Simulation summary

Compound  Case  Method  Remark  Result
pair of neutral Cu and Os atoms in vacuum  spin-polarized (unrestricted), lowest state found  scalar-relativistic r2SCAN  spin-contaminated, so the true ground state's may differ  net number of unpaired spins (0.6 Å apart) 1; net number of unpaired spins (1.4 Å apart) 1
oxidation of the Ge–Si bond in Ge(OSiH3)3-SiH3 (a cluster model of native-oxide-covered SiGe) by aqueous H2O2  3 extra explicit H2O, [etchant] = 1 M, multistep oxidation pathway  PBE0-D3(BJ)/SMD//B3LYP-D4  this method missed its lab check  Gibbs energy of the reactant complex relative to the separated reactants (25 °C) 27.7 kJ/mol; Gibbs energy of the first intermediate relative to the separated reactants (with the bond whole, 25 °C) 60.7 kJ/mol; Gibbs energy of the second transition state relative to the separated reactants (Ge-Si breaks, 25 °C) 74.4 kJ/mol; Gibbs energy of the second intermediate relative to the separated reactants (with the bond broken and nothing in its place, 25 °C) 13.4 kJ/mol; Gibbs energy of the third transition state relative to the separated reactants (Ge-O forms, O-O breaks and H transfer, 25 °C) 52.8 kJ/mol; Gibbs energy of the product complex relative to the separated reactants (25 °C) -394.2 kJ/mol
gas-phase dissociative ionization e⁻ + phenol → C6H5O (SMILES Oc1[c]cccc1) + H⁺ + 2 e⁻  -  ωB97M-V//ωB97X-D3(BJ)  -  thermochemical threshold energy at 0 K 18.28 eV
hcp Ru(0001) / 11 atomic planes of N-terminated rock-salt TiN(111) / hcp Ru(0001) junction  bottom-up layer order, 9:7:9 surface meshes in the common cell, largest strain 1.6%, in-plane misorientation of close-packed rows 19° between layers 1 and 2 and 19° between layers 2 and 3  r2SCAN meta-GGA  an idealized interface  net Bader charge per area of the lower Ru 4.6 e/nm²; net Bader charge per area of the TiN -9.1 e/nm²; net Bader charge per area of the upper Ru 4.6 e/nm²
gas-phase reaction Si(CH3)3(N(C(CH3)(NCH3))(CH3)) → Si(CH3)3(NC(CH3)(NCH3)) + CH3  -  ωB97M-V//PBE0-D3(BJ)  not checked against measurements; a species has a lower, rearranged form  reaction enthalpy at 298 K 337.9 kJ/mol
hydrogenated amorphous silicon carbide (a-SiC:H, 42 at.% H, Si40C44H60 cell)  reaction Si-CH3 + NH3 → Si-NH2 + CH4 of one molecule with one Si-CH3 bond, at one 1.89 Å bond picked as typical, with the attacked Si bonded to 4 C, and the leaving C to 3 H and 1 Si at angles of 111°, 111° and 112° to the bond, with the molecule beside it, before it reacts  r2SCAN+rVV10  the glass is a bond-switching model  Bader charge of the attacked Si 2.71 e; Bader charge of the leaving C -0.71 e; Bader charge of the molecule's N -1.20 e; Bader charge of the transferred H 0.38 e
greenockite (cadmium sulfide)  Ga incorporated on the Cd sublattice (GaCd)  HSE06 hybrid DFT  -  distance from the Ga atom to its nearest neighbour, S (charge +1) 2.32 Å; displacement of the Ga atom from the lattice site (charge +1) 0.01 Å
bare RuAl(110)  C atom (in C14H17Ru; bonded to H, 2 C and Ru, and to Ru of the surface) of reacted Ru(EtCp)2 (split into C14H17Ru (on Al and Ru) and H (on Ru)), coverage 1.00 per nm²  PBEsol ΔSCF on r2SCAN+rVV10 geometries  its lab check passed, but had no case like this; other products may be lower  core-level C 1s binding energy (from the Fermi level, calibrated to one measured line) 284.55 eV